Mg4NiRh (P4/mmm, tetragonal) by DFT-r2SCAN → net spin moment 0.00 Bohr magnetons per atom
NbV3Se2S6 (Pmm2, orthorhombic) by r²SCAN+rVV10 → net spin moment 0.00 Bohr magnetons per atom
MgWF6 (R-3, rhombohedral) by r²SCAN+U → net spin moment 0.25 Bohr magnetons per atom
Ba2LuRhO6 (Fm-3m, cubic) by DFT-r2SCAN → net spin moment 0.20 Bohr magnetons per atom
La2Mn3FeSi4 (P-4m2, tetragonal) by DFT-r2SCAN → net spin moment 0.27 Bohr magnetons per atom
Li2AgPuCl8 (P-1) by r²SCAN+rVV10 → net spin moment 0.00 Bohr magnetons per atom
Sr2YFe2GaO7 (Cc) by r²SCAN+U → net spin moment 0.00 Bohr magnetons per atom
Rb3Ac2PaTe6 (C2/m, monoclinic) by r²SCAN+rVV10 → net spin moment 0.00 Bohr magnetons per atom